First-principles data

When intact adsorbed (2,4-dimethylpentadienyl)(ethylcyclopentadienyl)ruthenium on α-cristobalite SiO2(101) with 4.9 single silanols per nm² (coverage 0.61 per nm²) is calculated with r²SCAN on r²SCAN+rVV10 geometries, the shift of the vacuum level by the adsorbate (relative to the adsorbate-free surface) is -0.73 eV.
We ran r²SCAN on r²SCAN+rVV10 geometries on intact adsorbed NEt3 on amorphous HfO$_2$ with a surface OH density of 6.7 nm⁻² (θ = 0.84 nm⁻²) (remark: one small patch, and a learned potential made the glass) and found that its shift of the vacuum level by the adsorbate (relative to the adsorbate-free surface) is -0.34 eV.